1. thermal ALD cycle WOCl$_4$ / purge / CO / purge for W on W(110), doses: 10 Pa for 2 s then 100 Pa for 10 s, with 5 s purges: a mean-field microkinetic model on RPBE//rev-vdW-DF2 (worse than guessing on published processes) (remark: this model missed its lab check; no growth of W; that may be false, as this functional puts deposition too far uphill) net W loading per cycle at T = 100 °C 0.00 atoms/nm², net W loading per cycle at T = 200 °C 0.00 atoms/nm², net W loading per cycle at T = 300 °C 0.00 atoms/nm²
2. thermal ALD of WSi2 on Si-terminated tetragonal WSi2(112) from W(CO)6, then SiHCl3, then H2, doses: 10 Pa for 2 s then 100 Pa for 10 s then 100 Pa for 10 s, with 5 s purges: a mean-field microkinetic model on r²SCAN+rVV10//rev-vdW-DF2 (worse than guessing on published processes) (remark: this model missed its lab check; growth from the precursor alone may be false; the model has no sink for the precursor's carbon, so any that stays limits growth; unlimited, CVD-like growth from an endless supply of gas, off the film's composition, with solid C favoured; not yet steady) net W loading per cycle at T = 400 °C 13 atoms/nm²